alpha-quartz SiO2 [P3221], S on O's site next to Sn on Si's site, net spin 1 μB at charge +3 and 0 μB at charge +2, in a metastable form at charge +2
functional: HSE
remark: it has rearranged away from the named sites; one charge is never the lowest (negative U); an unsure charge correction; such values missed their lab check
relaxation energy (charge +3, from the geometry of charge +2): 1.53 eV
Huang Rhys factor (charge +3, from the geometry of charge +2): 57
effective phonon energy (charge +3, along the +3/+2 configuration coordinate): 22 meV
relaxation energy (charge +2, from the geometry of charge +3): 1.49 eV
Huang Rhys factor (charge +2, from the geometry of charge +3): 57
effective phonon energy (charge +2, along the +3/+2 configuration coordinate): 21 meV